First-principles data

rutile TiO2 (space group P42/mnm), Os on Ti's site, charge -1, spin 1/2, about C2h symmetry, nucleus: Ti with 6 O at 1.87 to 2.05 Å, 2.84 Å from the atom with the most spin, mean of 2 alike by DD-PBE0 on HSE06 geometries (remark: hardly checked against measurements for such a metal) -> ⁴⁷Ti Fermi contact term a_iso -0.45 MHz, axial component of the ⁴⁷Ti hyperfine tensor, (A∥ − a_iso)/2 -0.29 MHz